DFT results

We ran r²SCAN + T-matrix and Boltzmann transport on a Hf-on-Si substitution (HfSi) in 4H-silicon carbide (4H polytype, quasi-cubic (k) Si site, neutral, 1e20 defects/cm³, averaged over directions) (remark: this method missed its lab check) and found that its lattice thermal conductivity at 200 K is 181 W/(m K), its lattice thermal conductivity at 400 K is 109 W/(m K) and its lattice thermal conductivity at 600 K is 79.9 W/(m K).